Calculated properties

* tetragonal yttrium disilicide, Pt_Si center, substituted fraction x = 1/20: vdW-DF3-opt1 (remark: doubtful: it includes the strain energy of another functional's geometry) ΔE_sub -2.89 eV
* 2H AlCu₃ martensite, Ga_Cu center (site 1 of 2), substituted fraction x = 1/24: HSE ΔE_sub -0.02 eV
* tungstenite (tungsten disulfide) (P6₃/mmc), Mg_W center, substituted fraction x = 1/8: rVV10 ΔE_sub 2.84 eV
* InAl2As2Sb (I-4m2), Si substituting for As, 1 in 10: r²SCAN (remark: doubtful) ΔE_sub 1.90 eV
* CoRh₂ScB (P4/mmm), Ni_Rh center, substituted fraction x = 1/12: SevenNet-l3i5 (machine-learned potential) ΔE_sub 0.42 eV
* Hg₂Cd₂SSe₃ (Pm), Te_S center, substituted fraction x = 1/4: r2SCAN+SOC (remark: doubtful: it includes the strain energy of another functional's geometry) ΔE_sub 0.44 eV
* HfK₂PoO₆ (Fm-3m), Ta_Hf center, substituted fraction x = 1/4: PET-MAD-S 1.6 (machine-learned potential) ΔE_sub 0.17 eV
* Sn₂NbZrS₈ (Pm), Al_Sn center (site 2 of 2), substituted fraction x = 1/8: r2SCAN+D3(BJ) (remark: doubtful) ΔE_sub -1.52 eV
* HfVS4 (P-3m1), Ti substituting for V, 1 in 6: SevenNet-0 (machine-learned potential) (remark: doubtful: it includes the strain energy of another functional's geometry) ΔE_sub -1.68 eV
* NbHf₂TiO₈ (Pmm2), Er_Hf center (site 2 of 2), substituted fraction x = 1/4: r²SCAN (remark: doubtful: it includes the strain energy of another functional's geometry) ΔE_sub -0.63 eV
* La2PtCu3Al4 (C222), Pb substituting for Al (site 2 of 3), 1 in 12: r2SCAN+rVV10 ΔE_sub 0.38 eV
* Rh₃Ir₃Mo₂ (P-6m2), Pt_Ir center, substituted fraction x = 1/9: DFT-LDA (remark: doubtful: it includes the strain energy of another functional's geometry) ΔE_sub 0.18 eV